Simulation summary

Task: estimate the RPBE on r²SCAN geometries result for In on the Cu site in CuAl2 (I4/mcm) (remark: not checked against measurements).
Answer: solution energy of In relative to bulk In and bulk Cu 1.88 eV

Task: estimate the rev-vdW-DF2 with HSE06 band edges result for the Zn interstitial in FeSi-type RuSi (with the pure elements as reservoirs) (remark: an unsure finite-size correction; a lower state may be missing; not checked against measurements).
Answer: formation energy with the Fermi level at midgap 4.60 eV and q minimizing the formation energy E_f(q) at EF = Eg/2 above the VBM 1 e

Task: estimate the r²SCAN molecular dynamics result for the recoil ejection of SiF3 from the surface of pristine Si(100) in the p(2×2) buckled-dimer reconstruction after an uptake of 13.5 F atoms nm⁻² (kick along the outward normal to the group SiF3 as a whole, which has 1 Si-Si bond to the surface and whose Si lies 1.24 Å below the highest atom, 1.18 nm² cell at 0 K, one trajectory after a recoil of 4.865 eV).
Answer: vertical displacement of SiF3 at 264.44 fs 3.52 angstrom

Q: What does r2SCAN meta-GGA give for an In atom (bonded to 4 O; 3.92 Å from the defect) at interstitial H (charge -1; as a hydroxyl; nearest metals Ga at 2.4 Å, In at 2.5 Å, Ga at 3.0 Å, In at 3.3 Å and Ga at 3.3 Å) in non-crystalline In–Ga–Zn oxide with [In]:[Ga]:[Zn] = 1:2:1 (remark: not checked against measurements; a learned potential made the glass; metals trap two of the electrons, and in HSE06 such forms are almost never as stable as charge +1; includes a lasting rearrangement of the glass; without the cell's charged background, about 0.2 eV higher per unit of positive charge; with the core hole its sign may differ)?
A: The initial-state contribution to the In 1s binding energy shift from the average over In atoms in the defect-free film is 0.45 eV and the initial-state In 1s core-level binding energy shift relative to the same atom in the defect-free structure is 0.18 eV.

Q: What does scalar-relativistic r²SCAN give for a two-atom system of uncharged Si and Mo in free space (lowest electronic state found)?
A: The HOMO energy at 0.2 Å is -3.38 eV, the HOMO energy at 0.25 Å is -3.34 eV, the HOMO energy at 0.3 Å is -3.28 eV, the HOMO energy at 0.35 Å is -3.21 eV, the HOMO energy at 0.4 Å is -3.43 eV and the HOMO energy at 0.45 Å is -4.88 eV.

Q: What does B2GP-PLYP-D3(BJ)//ωB97X-D3(BJ) give for the gas-phase dissociative ionization e⁻ + Fe(NO) → Fe⁺ + NO + 2 e⁻ (remark: not checked against measurements; a ground state's spin is unsure)?
A: The 0 K thermochemical limit for the reaction is 8.43 eV.

Task: estimate the DFT (PBEsol) result for polar orthorhombic (Pca21) HfO2 with Sc on 6.25% of the cation sites and F on 3.12% of the anion sites (stress-free, one quasi-random Hf30Sc2O62F2 cell) (remark: not checked against measurements).
Answer: K_VRH 216 GPa and polycrystalline shear modulus in the Hill approximation 110 GPa

Task: estimate the ωB97M-V without VV10//ωB97X-D3(BJ) result for gaseous AlCl(NMe2) (name: chloro(dimethylamido)aluminium) (remark: not checked against measurements).
Answer: mean static electronic polarisability 12.3 Å3

Q: What does r²SCAN-D4//ωB97X-D3(BJ) give for the F-loss channel forming Mo(OH)⁻ in DEA to gaseous MoF(OH) (remark: not checked against measurements)?
A: The 0 K thermochemical limit for the reaction is 4.90 eV.

Task: estimate the r²SCAN + a Boltzmann size-effect model result for SrAg2Ge2 (I4/mmm) (averaged over orientations, single crystal with fully diffuse surfaces) (remark: not checked against measurements; its bulk resistivity comes from a calculation that missed its lab check).
Answer: line resistivity at 295 K (5 nm CD, aspect ratio 1) 46.0 μΩ cm, line resistivity at 295 K (10 nm CD, aspect ratio 1) 29.6 μΩ cm, line resistivity at 295 K (20 nm CD, aspect ratio 1) 21.2 μΩ cm and line resistivity at 295 K (50 nm CD, aspect ratio 1) 16.3 μΩ cm

Q: What does harmonic transition-state theory on r²SCAN+rVV10//rev-vdW-DF2 give for PFO(ads) → PO(ads) + F(ads) on the Ru(0001) surface (remark: the same calculation in rev-vdW-DF2 missed its lab check on barriers)?
A: The log10 kf(200 °C) in s⁻¹ is 3.3, the log10 kf(300 °C) in s⁻¹ is 5.1, the log10 kf(400 °C) in s⁻¹ is 6.4 and the log10(k_rev/s⁻¹) at 300 °C, per site at unit coverages is 5.6.

Task: estimate the rev-vdW-DF2 result for HfCp2Me2 adsorbed on bare Mo(110) (coverage 0.89 per nm², intact) (remark: the same calculation in r2SCAN+rVV10 missed its lab check; partly dissociated, with a bond stretched by over 18%; at best metastable, as a reacted form is lower in r2SCAN+rVV10).
Answer: adsorption energy, defined as E(adsorbate/surface) − E(surface) − E(free adsorbate) -2.45 eV